Calculated properties

PBE run on monoclinic WGeSi (#8), (001)-plane biaxial strain: +1% finished: lattice constant a = 12.88 Å, lattice constant b = 3.321 Å, lattice constant c = 8.086 Å, density = 10.64 g/cm³, mean distance to the nearest neighbour = 2.639 Å, shortest distance from W to its first shell of neighbours = 2.633 Å